Simulation summary

ordered CsCuTe₀.₇₅Se₀.₂₅ in Cm, under uniaxial strain of -3% in the [100] direction by DD-r²SCANH → computed energy gap 3.3 eV